First-principles data

Calculations on a C atom (in C9H24HfN3; bonded to 2 H, N and C; one of 3 alike) of the adsorbed product of the step O-H* + Hf(NEtMe)4 → O-Hf(NEtMe)3* + HNEtMe on chlorinated α-Al2O3(0001), with 5.1 terminal Cl and 5.1 bridging OH per nm² (coverage 0.73 per nm²) with PBEsol ΔSCF on r2SCAN+rVV10 geometries (remark: its lab check passed, but had no case like this; the product may have lower forms) yield a BE(C 1s) relative to E$_{vac}$ of the surface prior to adsorption (single-line experimental calibration) of 292.21 eV.
With HSE06 ΔSCF on r2SCAN+rVV10 geometries, we obtain for a C atom (in C4H10O3P; bonded to 3 H and C) of reacted BuPO3H2 (split into C4H10O3P (on Hf) and H (on O)) on OH-terminated amorphous HfO$_2$ (6.7 OH nm⁻²) (coverage 0.42 × 10¹⁴ cm⁻²) (remark: its lab check passed, but had no case like this; one small patch, and a learned potential made the glass; other products may be lower) a BE(C 1s) relative to E$_{vac}$ of the surface prior to adsorption (single-line experimental calibration) of 289.59 eV.
Calculations on a C atom (in C3H6O2; bonded to 2 H and 2 C) of reacted EtCOOH (turned into C4H9O2 (with CH3 from the slab, on Si)) on amorphous SiO2 with 2.1 OSiMe3 and 2.1 OH per nm² (coverage 0.69 per nm²) with r2SCAN ΔSCF on r2SCAN+rVV10 geometries (remark: its lab check passed, but had no case like this; one small patch, and a learned potential made the glass; the surface is metastable, as it has a lower form; other products may be lower) yield a BE(C 1s) relative to E$_{vac}$ of the surface prior to adsorption (single-line experimental calibration) of 289.58 eV.